First-principles data

## MnFe2PdNi2 (space group Pmmm), at 3 GPa
GGA-PBEsol results
theoretical band-gap energy: 0.0 eV

## LiNbPt2 (space group P4/mmm)
GGA-PBEsol results
single-crystal elastic constant C13: 108.8 GPa
single-crystal elastic constant C44: 111.7 GPa
Hill-averaged Poisson ratio: 0.261
longitudinal wave velocity of the polycrystalline aggregate: 4.323 km/s
polycrystalline transverse sound velocity: 2.459 km/s
elastic Debye temperature θD: 336.4 K

## ScNiO3 (space group Pnma), ferromagnetic (001) planes stacked antiferromagnetically
GGA-PBEsol results
V/N: 9 Å^3/atom

## Ta3WC3 (space group R3m)
GGA-PBEsol results
theoretical band-gap energy: 0.0 eV

## IrAlF6 (space group R-3)
SevenNet-0 (machine-learned potential) results
K0: 30 GPa

## CoPtNiSi3 (space group Pmm2), +1% biaxial (100) strain at constant perpendicular cell length
DFT-LDA results
DOS within ~0.2 eV of EF: 0.558 states/eV per atom

## V7Ni (space group I4/mmm)
PBEsol+DMFT results
largest screened d-shell local moment in the paramagnetic phase: 0.260 μ_B
largest instantaneous d-shell magnetic moment: 1.918 μ_B
ratio of the quasiparticle effective mass to the band mass: 1.305

## Li2Si3O7 (space group Pbcm), -0.8% uniaxial strain along [100]
HSE results
longest center-to-vertex distance in the O coordination polyhedron: 1.657 angstrom
average strain perpendicular to the loading direction: 0.202 %

## LaPS (space group Pnma), +3% uniaxial strain along [100]
GGA-PBEsol results
remark: doubtful: the gap is so narrow that the bands may be inverted
conduction-band effective mass: 0.33 m_e

## CaTi2O4 (space group Cmcm), ε_biax = +1% in the (001) plane
PBEsol+DMFT results
largest screened d-shell local moment in the paramagnetic phase: 0.239 μ_B
largest instantaneous d-shell magnetic moment: 1.333 μ_B
ratio of the quasiparticle effective mass to the band mass: 1.454

## MnRuRhGe (space group F-43m), ε_biax = -1% in the (001) plane
GGA-PBEsol results
net spin moment: 1.0 μ_B/atom

## Cu6SnMoS8 (space group F-43m), at 4 GPa
HSE results
V/N: 19 Å^3/atom

## Ti2V3Rh (space group R-3m)
GGA-PBEsol results
single-crystal elastic constant C33: 303.9 GPa
single-crystal elastic constant C44: 80.56 GPa
Hill-averaged Poisson ratio: 0.333
longitudinal wave velocity of the polycrystalline aggregate: 6.472 km/s
polycrystalline transverse sound velocity: 3.237 km/s
elastic Debye temperature θD: 443.8 K

## In4AlN3As2 (space group Cm)
HLE17 results
DOS within ~0.2 eV of EF: 0.070 states/eV per atom

## InAl4N5 (space group Imm2)
GGA-PBEsol results
conduction-band effective mass: 0.28 m_e

## Sc2TaCo (space group Imm2), +1% biaxial strain in the (010) plane
r²SCAN results
V/N: 18 Å^3/atom

## Mg2AlBiO6 (space group R3), -0.8% biaxial strain in the (0001) plane
GGA-PBEsol results
remark: doubtful
direction-averaged hole mass mh (harmonic mean): 2.201 m_e

## CaZnBiSb (space group I4/mmm), same cell size and shape as SrZnBiSb
HSE results
theoretical band-gap energy: 0.0 eV

## Ru6Zn5P (space group Immm)
PET-OMat-S (machine-learned potential) results
K0: 170 GPa

## KLiSe (space group P4/nmm)
MS2 results
remark: doubtful
direction-averaged hole mass mh (harmonic mean): 1.078 m_e

## ZrV2WN2 (space group P21/m)
HSE results
remark: doubtful: it includes the strain energy of another functional's geometry
energy relative to the P4mm ordering: -100.0 meV/atom

## HgInPSe (space group R3m)
SOGGA results
heat of formation: -0.2 eV per atom

## MnAl (space group P4/mmm), -2.25% uniaxial strain along [001]
PBEsol+SOC results
net spin moment: 1.1 μ_B/atom

## MnFe2Pt2Pd5 (space group P4mm)
vdW-DF2 results
net spin moment: 1.2 μ_B/atom